Calculated properties

diamond cubic Si, Sb-Si pair ($\mathrm{Sb_{Si}}$–$\mathrm{Si_{i}}$), M$_{tot}$ = 0 μ_B at q = +1, M$_{tot}$ = 1 μ_B at q = 0, metastable state at q = +1; HISS (remark: it has rearranged away from the named sites; this method missed its lab check); (+1/0) level relative to the valence band maximum 0.30 eV; (+1/0) level's depth below the conduction band minimum 1.12 eV